DFT-LDA run on SiGe (space group P1) finished: computed largest gap near EF = 0.463 eV, computed energy separation between the highest filled and lowest empty states = 0.463 eV [expt.: Si0.5Ge0.5 (alloy, amorphous): optical gap 1.45 eV (film, hydrogenated a-Si,Ge:H, about 50 at.% Ge, glow discharge, Tauc plot)]
r²SCAN+D3(BJ) run on rocksalt BaO (space group No. 225) finished: computed largest gap near EF = 2.370 eV, computed energy separation between the highest filled and lowest empty states = 2.370 eV [expt.: band gap 4.2 eV (single crystal)]
DFT-LDA run on Y2Sc3AlN6 (space group P3m1), neutral Y vacancy (site 2 of 2), 36-atom cell (remark: doubtful: the moment doesn't fit the electron count, so bands are partly filled on this k-mesh) finished: computed largest gap near EF = 0.561 eV, computed energy separation between the highest filled and lowest empty states = 0.000 eV
PBE+D3(BJ) run on W2S3Se (space group P3m1), Cl substituting for S (site 5 of 6), 5.56% Cl finished: computed largest gap near EF = 0.234 eV, computed energy separation between the highest filled and lowest empty states = 0.000 eV